First-principles data

When LaSc2NO2 in P-3m1 is calculated with SevenNet-l3i5 (machine-learned potential), the C44 is 76.86 GPa, the isotropic Poisson ratio (VRH) is 0.288, the speed of sound (longitudinal, polycrystalline) is 6.532 km/s, the aggregate shear-wave velocity VS is 3.564 km/s and the θD from elastic constants is 499.6 K.
When scandium sesquitelluride (Sc2Te3) in R-3c is calculated with SevenNet-l3i5+D3(BJ) (machine-learned potential), the C44 is 17.26 GPa, the isotropic Poisson ratio (VRH) is 0.359, the speed of sound (longitudinal, polycrystalline) is 3.593 km/s, the aggregate shear-wave velocity VS is 1.687 km/s and the θD from elastic constants is 183.5 K.
We ran PET-OMat-S (machine-learned potential) on Ca4MgIn3 in R-3m and found that its C44 is 15.78 GPa, its highest zone-center phonon frequency of the computed cell is 196.8 cm-1, its isotropic Poisson ratio (VRH) is 0.258, its speed of sound (longitudinal, polycrystalline) is 3.856 km/s, its aggregate shear-wave velocity VS is 2.201 km/s and its θD from elastic constants is 236.8 K.
When Rb2PdH4 in I4/mmm is calculated with PET-OMAD-S (machine-learned potential), the C44 is 6.43 GPa, the isotropic Poisson ratio (VRH) is 0.261, the speed of sound (longitudinal, polycrystalline) is 2.718 km/s, the aggregate shear-wave velocity VS is 1.545 km/s and the θD from elastic constants is 186.8 K.
We ran PBEsol on Ba2IrAuGe in P4/nmm and found that its C44 is 5.63 GPa and its isotropic Poisson ratio (VRH) is 0.324.
When SrCoSeO6 in P312 is calculated with MACE-MPA-0 (machine-learned potential), the C44 is 31.88 GPa, the isotropic Poisson ratio (VRH) is 0.313, the speed of sound (longitudinal, polycrystalline) is 5.689 km/s, the aggregate shear-wave velocity VS is 2.970 km/s and the θD from elastic constants is 423.8 K.
When Ni4S in P-421c is calculated with PET-OMat-S (machine-learned potential), the C44 is 42.54 GPa, the isotropic Poisson ratio (VRH) is 0.364, the speed of sound (longitudinal, polycrystalline) is 5.471 km/s, the aggregate shear-wave velocity VS is 2.530 km/s and the θD from elastic constants is 379.5 K.
When Ta5Mo4 in I4/mmm is calculated with PET-OMat-S (machine-learned potential), the C44 is 59.55 GPa, the isotropic Poisson ratio (VRH) is 0.357, the speed of sound (longitudinal, polycrystalline) is 4.713 km/s, the aggregate shear-wave velocity VS is 2.225 km/s and the θD from elastic constants is 289.7 K.
When Cd2SnGeP4 in I-4 is calculated with PET-MAD-S 1.6 (machine-learned potential), the C44 is 42.09 GPa, the isotropic Poisson ratio (VRH) is 0.297, the speed of sound (longitudinal, polycrystalline) is 4.784 km/s, the aggregate shear-wave velocity VS is 2.571 km/s and the θD from elastic constants is 296.4 K.
We ran PET-OMAD-S (machine-learned potential) on La3Ag2Al7 in R-3m and found that its C44 is 32.43 GPa, its highest zone-center phonon frequency of the computed cell is 325.8 cm-1, its isotropic Poisson ratio (VRH) is 0.301, its speed of sound (longitudinal, polycrystalline) is 4.496 km/s, its aggregate shear-wave velocity VS is 2.400 km/s and its θD from elastic constants is 291.7 K.
We ran PBEsol on chalcopyrite AgAlS2 in I-42d and found that its C44 is 25.50 GPa, its isotropic Poisson ratio (VRH) is 0.371, its speed of sound (longitudinal, polycrystalline) is 5.073 km/s, its aggregate shear-wave velocity VS is 2.299 km/s and its θD from elastic constants is 281.2 K.
When Ag3Zn3In in P63/m is calculated with MACE-MPA-0 (machine-learned potential), the C44 is 21.81 GPa, the isotropic Poisson ratio (VRH) is 0.384, the speed of sound (longitudinal, polycrystalline) is 3.381 km/s, the aggregate shear-wave velocity VS is 1.468 km/s and the θD from elastic constants is 191.1 K.
We ran MACE-MPA-0 (machine-learned potential) on Mn2AlO6 in P-31m and found that its C44 is 84.18 GPa, its isotropic Poisson ratio (VRH) is 0.278, its speed of sound (longitudinal, polycrystalline) is 7.750 km/s, its aggregate shear-wave velocity VS is 4.298 km/s and its θD from elastic constants is 674.6 K.
We ran PBEsol on Ga4BAs4Sb in R3m and found that its C44 is 37.31 GPa, its isotropic Poisson ratio (VRH) is 0.262, its calculated Vickers hardness (empirical relation) is 5.944 GPa, its speed of sound (longitudinal, polycrystalline) is 4.763 km/s, its aggregate shear-wave velocity VS is 2.703 km/s and its θD from elastic constants is 319.7 K.
We ran EAM (force field) on Ag6Al in I4/mmm and found that its C44 is 44.14 GPa, its isotropic Poisson ratio (VRH) is 0.363, its speed of sound (longitudinal, polycrystalline) is 3.857 km/s, its aggregate shear-wave velocity VS is 1.790 km/s and its θD from elastic constants is 233.6 K.
When CaScCu2Ge2 in P-3m1 is calculated with SevenNet-0 (machine-learned potential), the C44 is 23.67 GPa and the isotropic Poisson ratio (VRH) is 0.329.
When Pt4Cu in R-3m is calculated with PET-OMat-S (machine-learned potential), the C44 is 38.22 GPa, the isotropic Poisson ratio (VRH) is 0.380, the speed of sound (longitudinal, polycrystalline) is 3.958 km/s, the aggregate shear-wave velocity VS is 1.744 km/s and the θD from elastic constants is 237.9 K.
When indium(II) oxide (InO) in I4/mmm is calculated with SG4, the C44 is 21.55 GPa and the isotropic Poisson ratio (VRH) is 0.390.
We ran PET-OMat-S (machine-learned potential) on Zr6PdIn in I4/mmm and found that its C44 is 59.93 GPa, its isotropic Poisson ratio (VRH) is 0.347, its speed of sound (longitudinal, polycrystalline) is 4.352 km/s, its aggregate shear-wave velocity VS is 2.104 km/s and its θD from elastic constants is 251.9 K.
When ZrIrPtZn in I-4m2 is calculated with PET-OMAD-S (machine-learned potential), the C44 is 87.19 GPa, the isotropic Poisson ratio (VRH) is 0.339, the speed of sound (longitudinal, polycrystalline) is 4.496 km/s, the aggregate shear-wave velocity VS is 2.221 km/s and the θD from elastic constants is 297.2 K.
We ran PET-OMat-S (machine-learned potential) on Hf4ZrRh in P4/mmm and found that its C44 is 58.65 GPa, its isotropic Poisson ratio (VRH) is 0.320, its speed of sound (longitudinal, polycrystalline) is 3.713 km/s, its aggregate shear-wave velocity VS is 1.912 km/s and its θD from elastic constants is 231.8 K.
We ran PET-MAD-S 1.6 (machine-learned potential) on RuPt2Al4 in R-3m and found that its C44 is 74.40 GPa, its isotropic Poisson ratio (VRH) is 0.279, its speed of sound (longitudinal, polycrystalline) is 5.278 km/s, its aggregate shear-wave velocity VS is 2.923 km/s and its θD from elastic constants is 392.2 K.
When GdLa2O3 in P-3m1 is calculated with SevenNet-l3i5 (machine-learned potential), the C44 is 59.22 GPa, the isotropic Poisson ratio (VRH) is 0.325, the speed of sound (longitudinal, polycrystalline) is 5.165 km/s, the aggregate shear-wave velocity VS is 2.628 km/s and the θD from elastic constants is 344.4 K.
When Co4Pt in I4/m is calculated with MEAM (force field), the C44 is 86.08 GPa, the isotropic Poisson ratio (VRH) is 0.348, the speed of sound (longitudinal, polycrystalline) is 5.032 km/s, the aggregate shear-wave velocity VS is 2.432 km/s and the θD from elastic constants is 353.2 K.
We ran PBEsol on Ba2MgSn6 in P-3m1 and found that its C44 is 19.90 GPa, its isotropic Poisson ratio (VRH) is 0.321, its speed of sound (longitudinal, polycrystalline) is 3.202 km/s, its aggregate shear-wave velocity VS is 1.645 km/s and its θD from elastic constants is 178.1 K.
We ran PET-OMAD-S (machine-learned potential) on Zr2NbCN2 in I4/mmm and found that its C44 is 119.1 GPa, its isotropic Poisson ratio (VRH) is 0.227, its speed of sound (longitudinal, polycrystalline) is 7.639 km/s, its aggregate shear-wave velocity VS is 4.538 km/s and its θD from elastic constants is 661.2 K.
We ran PET-OMat-S (machine-learned potential) on CaSn2 in R-3m and found that its C44 is 22.78 GPa and its isotropic Poisson ratio (VRH) is 0.289.
When Ca6MoWO12 in R-3 is calculated with PET-MAD-S 1.6 (machine-learned potential), the C44 is 42.54 GPa, the highest zone-center phonon frequency of the computed cell is 805.0 cm-1, the energy of mixing ΔE_mix (reference states: Ca3MoO6 and Ca3WO6, both in space group R-3) is 2.143 meV per atom, the isotropic Poisson ratio (VRH) is 0.314, the speed of sound (longitudinal, polycrystalline) is 6.453 km/s and the aggregate shear-wave velocity VS is 3.359 km/s.
We ran PBEsol on Mg3ZnSe4 in I-42m and found that its C44 is 24.86 GPa, its highest zone-center phonon frequency of the computed cell is 304.2 cm-1, its isotropic Poisson ratio (VRH) is 0.350, its speed of sound (longitudinal, polycrystalline) is 4.468 km/s, its aggregate shear-wave velocity VS is 2.147 km/s and its θD from elastic constants is 245.2 K.
When Y5CN4 in R-3m is calculated with PET-OMat-S (machine-learned potential), the C44 is 102.6 GPa, the isotropic Poisson ratio (VRH) is 0.222, the speed of sound (longitudinal, polycrystalline) is 7.018 km/s, the aggregate shear-wave velocity VS is 4.196 km/s and the θD from elastic constants is 559.5 K.
We ran PET-OMat-S (machine-learned potential) on Mo3MnAl2C2 in P3m1 and found that its C44 is 111.8 GPa, its isotropic Poisson ratio (VRH) is 0.271, its speed of sound (longitudinal, polycrystalline) is 6.617 km/s, its aggregate shear-wave velocity VS is 3.708 km/s and its θD from elastic constants is 525.2 K.
We ran SevenNet-l3i5 (machine-learned potential) on Fe11Co in P-6m2 and found that its C44 is 100.2 GPa and its isotropic Poisson ratio (VRH) is 0.251.